formula & symmetry & system & method & result \\
\hline
Bi$_3$Y$_4$Te & I4/mmm & - & r2SCAN+rVV10 & volume 30.7 Å³ per atom \\
Ni$_2$Gd & Fd-3m & (100) facet & r2SCAN meta-GGA & surface energy 1.51 J/m² \\